Calculated properties

Compound	System	Method	Remark	Energy relative to the polar Pca21 phase [meV per formula unit]
monoclinic (P21/c) Hf0.25Zr0.75O2 with Al on 12.5% of the cation sites and compensating vacancies on 3.12% of the O sites	stress-free, one quasi-random Zr21Hf7Al4O62 cell	r²SCAN+rVV10	not checked against measurements; a more distorted form of the stress-free polar phase is lower	-42.2
tetragonal (P42/nmc) Hf0.5Zr0.5O2 with La on 3.12% of the cation sites and P on 3.12% of the cation sites	stress-free, one quasi-random Hf15Zr15LaPO64 cell	HSE06 on r²SCAN+rVV10 geometries	the same calculation in r2SCAN+rVV10 missed its lab check	-24.6
HfO2 with the monoclinic P21/c structure, Ag acceptors on 6.25% of the cation sublattice, O-site vacancies (4.69%) providing charge compensation	zero external stress, random alloy modelled by one Hf30Ag2O61 SQS	r²SCAN+rVV10	not checked against measurements	-37.4
antipolar orthorhombic (Pbca) Hf0.25Zr0.75O2 with Ti on 6.25% of the cation sites	stress-free, one quasi-random Zr23Hf7Ti2O64 cell	r²SCAN+rVV10	not checked against measurements	-11.8
P21/c monoclinic phase of Hf0.5Zr0.5O2 with Ga dopants on 6.25% of cation sites and P co-dopants on 6.25%	zero external stress, random alloy modelled by one Hf14Zr14Ga2P2O64 SQS	DFT-LDA	not checked against measurements	-48.1
monoclinic (P21/c) Hf0.25Zr0.75O2 with Ba on 3.12% of the cation sites and compensating vacancies on 1.56% of the O sites	stress-free, one quasi-random Zr24Hf7BaO63 cell	DFT-LDA	not checked against measurements	-25.8
HfO2 with the monoclinic P21/c structure, Eu acceptors on 12.5% of the cation sublattice, O-site vacancies (3.12%) providing charge compensation	zero external stress, random alloy modelled by one Hf28Eu4O62 SQS	DFT-LDA	not checked against measurements	-17.1
antipolar o-Hf0.75Zr0.25O2 (Pbca) with 3.12% Ba cation substitution compensated by 1.56% vacancies on the O sublattice	zero external stress, random alloy modelled by one Hf23Zr8BaO63 SQS	r²SCAN	not checked against measurements	-17.5
ZrO2 with the monoclinic P21/c structure, Ho acceptors on 6.25% of the cation sublattice, O-site vacancies (1.56%) providing charge compensation	zero external stress, random alloy modelled by one Zr30Ho2O63 SQS	r²SCAN+rVV10	not checked against measurements	-25.8
non-polar orthorhombic Pbcn phase of HfO2 doped with magnesium on 3.12% of the cation sites, with compensating vacancies on 1.56% and uncompensated vacancies on 1.56% of the O sites	zero external stress, random alloy modelled by one Hf31MgO62 SQS	HSE06 on r²SCAN+rVV10 geometries	not checked against measurements	23.6
Hf0.5Zr0.5O2 + 3.12 at.% Ba + 3.12 at.% W (cation basis), orthorhombic Pbca, antipolar	zero external stress, random alloy modelled by one Hf15Zr15BaWO64 SQS	r²SCAN	not checked against measurements	-14.3
N,F-codoped tetragonal HfO2 (P42/nmc) with anion-site fractions of 3.12% N and 3.12% F	Hf32O60N2F2 supercell, cell shape and volume relaxed to zero stress	HSE06 on r²SCAN+rVV10 geometries	the same calculation in r2SCAN+rVV10 missed its lab check; the tetragonal cell is distorted, and is tetragonal only on average	60.6
vanadium and nitrogen co-doped monoclinic ZrO2 (P21/c) with cation-site and anion-site dopant fractions of 6.25% and 3.12% respectively	zero external stress, random alloy modelled by one Zr30V2O62N2 SQS	HSE06 on r²SCAN+rVV10 geometries	not checked against measurements	-62.5
Ca/W co-doped tetragonal HfO2 (P42/nmc) with 3.12% Ca and 3.12% W on the cation sites	zero external stress, random alloy modelled by one Hf30CaWO64 SQS	r²SCAN+rVV10	this method missed its lab check	55.5
monoclinic (P21/c) ZrO2 with Sc on 6.25% of the cation sites and V on 6.25% of the cation sites	stress-free, one quasi-random Zr28Sc2V2O64 cell	HSE06 on r²SCAN+rVV10 geometries	not checked against measurements	-51.5
Hf0.5Zr0.5O2, antipolar o-phase (Pbca), Sr on 3.12% of cation sites, 1.56% of O sites vacant for charge compensation and another 1.56% of O sites vacant without compensation	zero external stress, random alloy modelled by one Zr16Hf15SrO62 SQS	GGA-PBEsol	not checked against measurements	-16.5
Mg/Ta co-doped tetragonal Hf0.5Zr0.5O2 (P42/nmc) with 3.12% Mg and 6.25% Ta on the cation sites	zero external stress, random alloy modelled by one Zr15Hf14Ta2MgO64 SQS	DFT-LDA	the same calculation in r2SCAN+rVV10 missed its lab check; the tetragonal cell is distorted, and is tetragonal only on average	38.8
antipolar orthorhombic ZrO2 (space group Pbca) in which lanthanum substitutes for 6.25% of the cations and hydrogen for 3.12% of the anions	zero external stress, random alloy modelled by one Zr30La2O62H2 SQS	r²SCAN	not checked against measurements	-3.6
antipolar orthorhombic (Pbca) ZrO2 with Zn on 3.12% of the cation sites and Mo on 3.12% of the cation sites	stress-free, one quasi-random Zr30ZnMoO64 cell	HSE06 on r²SCAN+rVV10 geometries	not checked against measurements	-4.4
aluminum and hydrogen co-doped monoclinic HfO2 (P21/c) with cation-site and anion-site dopant fractions of 3.12% and 1.56% respectively	zero external stress, random alloy modelled by one Hf31AlO63H SQS	DFT-LDA	not checked against measurements	-43.4
Hf0.5Zr0.5O2 in the tetragonal P42/nmc structure with Na replacing 6.25% of the cations, charge-balanced by vacancies on 4.69% of the O sites	zero external stress, random alloy modelled by one Hf15Zr15Na2O61 SQS	HSE06 on r²SCAN+rVV10 geometries	the same calculation in r2SCAN+rVV10 missed its lab check; the tetragonal cell is distorted, and is tetragonal only on average	-48.9
monoclinic (P21/c) HfO2 with Sc on 12.5% of the cation sites and Mo on 6.25% of the cation sites	stress-free, one quasi-random Hf26Sc4Mo2O64 cell	r²SCAN	not checked against measurements	-61.5
antipolar orthorhombic (Pbca) HfO2 with Y on 6.25% of the cation sites and P on 6.25% of the cation sites	stress-free, one quasi-random Hf28Y2P2O64 cell	DFT-LDA	not checked against measurements	9.2
P21/c monoclinic phase of ZrO2 with Ca dopants on 6.25% of cation sites and W co-dopants on 6.25%	zero external stress, random alloy modelled by one Zr28Ca2W2O64 SQS	r²SCAN+rVV10	not checked against measurements	-23.6
Y/Mo co-doped tetragonal ZrO2 (P42/nmc) with 6.25% Y and 3.12% Mo on the cation sites	zero external stress, random alloy modelled by one Zr29Y2MoO64 SQS	DFT-LDA	the same calculation in r2SCAN+rVV10 missed its lab check	-18.9
Pbcn-phase HfO2 with Mg and Ta substituting 6.25% and 12.5% of the cations, respectively	zero external stress, random alloy modelled by one Hf26Ta4Mg2O64 SQS	HSE06 on r²SCAN+rVV10 geometries	not checked against measurements	-21.2
antipolar orthorhombic (Pbca) Hf0.75Zr0.25O2 with uncompensated vacancies on 6.25% of the O sites	stress-free, one quasi-random Hf24Zr8O60 cell	r²SCAN+rVV10	not checked against measurements	-19.2
Sc/W co-doped tetragonal Hf0.5Zr0.5O2 (P42/nmc) with 12.5% Sc and 6.25% W on the cation sites	zero external stress, random alloy modelled by one Hf13Zr13Sc4W2O64 SQS	DFT-LDA	the same calculation in r2SCAN+rVV10 missed its lab check; the tetragonal cell is distorted, and is tetragonal only on average	10.8
Ge/Ti co-doped tetragonal ZrO2 (P42/nmc) with 6.25% Ge and 6.25% Ti on the cation sites	zero external stress, random alloy modelled by one Zr28Ge2Ti2O64 SQS	r²SCAN	the same calculation in r2SCAN+rVV10 missed its lab check; the polar phase is strongly distorted	-12.6
antipolar orthorhombic (Pbca) Hf0.75Zr0.25O2 with Ge on 3.12% of the cation sites	stress-free, one quasi-random Hf23Zr8GeO64 cell	HSE06 on r²SCAN+rVV10 geometries	not checked against measurements	3.6
Hf0.75Zr0.25O2 in the tetragonal P42/nmc structure with Gd replacing 6.25% of the cations, charge-balanced by vacancies on 1.56% of the O sites	zero external stress, random alloy modelled by one Hf23Zr7Gd2O63 SQS	r²SCAN	the same calculation in r2SCAN+rVV10 missed its lab check	35.0
tetragonal (P42/nmc) HfO2 with Si on 3.12% of the cation sites and Ce on 3.12% of the cation sites	stress-free, one quasi-random Hf30SiCeO64 cell	GGA-PBEsol	the same calculation in r2SCAN+rVV10 missed its lab check; the tetragonal cell is distorted, and is tetragonal only on average	7.9